{"compound": "W2MoSi6", "space_group": "Immm, no. 71", "method": "SevenNet-0 (machine-learned potential)", "heat of formation [eV/atom]": -0.47}
{"compound": "SnSe2O6", "space_group": "Pa-3", "system": "Al substituting for Sn, 1 in 4", "method": "GGA-PBEsol", "total magnetization of the cell [μB]": 0.999, "maximum atom-resolved spin moment [μB]": 0.079}
{"compound": "Pb2TeS(11-20) surface", "space_group": "R-3m, no. 166", "system": "film thickness 8.9 Å", "method": "LDA", "remark": "doubtful: it includes the strain energy of another functional's geometry", "surface formation energy [J m-2]": 0.38}
{"compound": "delta′-niobium mononitride(10-10) surface", "space_group": "P63/mmc, no. 194", "system": "film thickness 7.7 Å", "method": "rev-vdW-DF2", "remark": "doubtful: it includes the strain energy of another functional's geometry", "surface formation energy [J m-2]": 2.54}
{"compound": "zinc-blende cadmium(II) selenide(110) surface", "system": "film thickness 6.5 Å", "method": "LDA", "E_vac − E_CBM [eV]": 4.30, "experiment": "CdSe (hexagonal, P63mc): electron affinity = 4.95 eV"}
{"compound": "NbVCO(11-20) surface", "space_group": "R3m, no. 160", "system": "film thickness 7.6 Å", "method": "r²SCAN", "nearest-neighbor distance averaged over all atoms [Å]": 1.988, "z_max − z_min of the slab's atomic positions [Å]": 6.477, "minimum atomic pair distance r_min [Å]": 1.907}
{"compound": "TiMoN2", "space_group": "P-3m1, no. 164", "method": "GGA-PBEsol", "lattice parameter a [Å]": 2.833, "lattice parameter c [Å]": 5.531}
{"compound": "Cs5Rb6NaO12", "space_group": "Pmm2, no. 25", "method": "WC", "harmonic mean of the directional hole effective masses [mₑ]": 3.963}